{"formula": "Ni2Si (dinickel silicide)", "sg": "Pnma, orthorhombic", "case": "O_i", "xc": "r2SCAN + defect scattering theory", "remark": "not checked against measurements", "Δρ0,avg/c in the dilute limit [μΩ cm per at.%]": 23.3, "dilute-limit defect resistivity per at.% for current along a [μΩ cm per at.%]": 22.6, "specific residual resistivity along the b axis (dilute limit) [μΩ cm per at.%]": 21.9, "c-axis residual resistivity per atomic percent in the dilute limit [μΩ cm per at.%]": 25.5}
{"formula": "gas-phase dissociative ionization e⁻ + SiCl2(py) → SiCl2⁺ + pyridine + 2 e⁻", "case": "py: pyridine", "xc": "B2GP-PLYP-D3(BJ)//ωB97X-D3(BJ)", "remark": "not checked against measurements", "0 K thermochemical threshold energy [eV]": 10.58}
{"formula": "bare Ir(111)", "case": "C atom (bonded to H and 2 C, and to Ir of the surface; one of 6 alike) of intact adsorbed benzene, coverage 0.98 per nm²", "xc": "RPBE ΔSCF on r2SCAN+rVV10 geometries", "remark": "not checked against measurements", "core-level C 1s binding-energy shift (relative to C bonded to H and 2 C in gaseous C6H6, after adding the adsorbate-free surface's work function) [eV]": -0.60}
{"formula": "beta-silicon nitride", "sg": "P63/m, hexagonal", "case": "Si_N, N site surrounded by 3 Si atoms averaging 1.74 Å away, m_tot(q = 0) = 1 μB, m_tot(q = -1) = 0 μB, q = 0 not in its ground-state configuration", "xc": "HISS", "remark": "one charge is never the lowest (negative U); from an extrapolated curve; such barriers missed their lab check, and real ones can be far lower", "classical barrier for hole capture at charge state -1 (configuration-coordinate diagram) [eV]": 1.94}
{"formula": "Si(111) with a full layer of H, one on each top Si atom", "case": "etch step (*Si)SiF3 + H2O(g) → *SiH + SiF3(OH)(g) (H2O breaking the last Si-Si back bond), A = 1.15 nm² per surface cell", "xc": "rev-vdW-DF2//r2SCAN+rVV10", "remark": "r2SCAN+rVV10 missed its lab check on barriers", "Ea from the adsorbed state [eV]": 1.48, "transition-state energy relative to the separated reactants [eV]": 1.30, "reverse barrier from the adsorbed products [eV]": 2.26, "overall barrier height with desorption, max(Ej − Ei) for state j after state i [eV]": 1.48}
{"formula": "gaseous C2F2", "case": "name: difluoroacetylene", "xc": "ωB97M-V//ωB97X-D3(BJ)", "vertical IP [eV]": 11.19, "adiabatic IE [eV]": 10.87, "adiabatic electron affinity (EA_a) [eV]": 0.56}
{"formula": "clean wz-ZnO(10-10) surface", "case": "Cl atom (bonded to 2 Zn of the surface) of the adsorbed product of the step MoO2Cl2 → MoO2Cl* + Cl*, adsorbed at an areal density of 0.75/nm²", "xc": "HSE06 ΔSCF on r2SCAN+rVV10 geometries", "remark": "its lab check passed, but had no case like this; the product may have lower forms", "BE(Cl 2p3/2) relative to E_vac of the surface prior to adsorption (single-line experimental calibration) [eV]": 203.79}
{"formula": "bond scission of adsorbed RhF2 that gives RhF* and F* on rhodium (111)", "xc": "harmonic transition-state theory on optB88-vdW//rev-vdW-DF2", "remark": "the same calculation in rev-vdW-DF2 missed its lab check on barriers; no saddle, as the path falls straight to the products", "200 °C forward rate constant, log10(k/s⁻¹)": 9.0, "300 °C forward rate constant, log10(k/s⁻¹)": 9.9, "400 °C forward rate constant, log10(k/s⁻¹)": 10.4, "log10(k_rev/s⁻¹) at 300 °C, per site at unit coverages": 11.2}
{"formula": "2H-MoS2", "sg": "P63/mmc", "case": "N on S's site next to N on S's site, 2H polytype, at the measured lattice, charge 0, atom: N with 1 N at 1.53 Å and 3 Mo at 2.03 Å, part of the defect", "xc": "HSE06 ΔSCF on r2SCAN geometries", "remark": "such values missed their lab check", "N 1s binding energy minus that of nitrogen substituting for sulfur in charge state -1 [eV]": 2.63}
{"formula": "a-In–Ga–Zn–O with cation ratio In:Ga:Zn = 1:1:2", "case": "Zn atom (neighbours O at 1.94, 1.97 and 2.09 Å; H at 1.67 Å; nearest metal Zn at 2.63 Å; 1.67 Å from the defect) at an O vacancy holding one H (charge +1; as H on metal; the missing O was bonded to 1 In and 2 Zn; nearest metals Zn at 1.8 Å, Zn at 1.9 Å, In at 2.8 Å, Zn at 2.8 Å and Zn at 3.3 Å)", "xc": "HSE06 on r2SCAN geometries", "remark": "such values missed their lab check; a learned potential made the glass", "⁶⁷Zn NMR quadrupolar coupling parameter C_Q [MHz]": 21.1, "EFG asymmetry parameter η": 0.68}
{"formula": "gas-phase bond cleavage in CFBr2I⁻ yielding CBr2I + F⁻", "xc": "ωB97M-V//ωB97X-D3(BJ)", "remark": "not checked against measurements", "dissociation energy at 0 K [eV]": 2.76}
{"formula": "amorphous phase of SiO2", "case": "one N2 molecule", "xc": "transition-state theory on r2SCAN+rVV10", "remark": "not checked against measurements; a learned potential made the glass; uncertain by an order of magnitude or more", "base-10 logarithm of the dilute-gas permeability P in mol/(m s Pa) at 25 °C, median across 5 cells": -29.5}